Simulation summary

compound; system; theory; remark; bonded N–H distance [Å]; bonded N–C distance [Å]; H···acceptor distance of the hydrogen bond accepted from O [Å]; vertical distance above the highest heavy atom of the adsorbate-free surface [Å]
silylated SiO2 (α-cristobalite, (101) face) with 2.4 –OSi(CH₃)₃ and 2.4 residual OH per nm²; "N atom (in a molecule with no bond to the surface; bonded to 2 H and C; accepting an H bond from O) of intact adsorbed BuNH2, coverage 0.61 per nm²"; r²SCAN+rVV10; one of several forms of this termination; 1.02; 1.47; 1.56; -2.0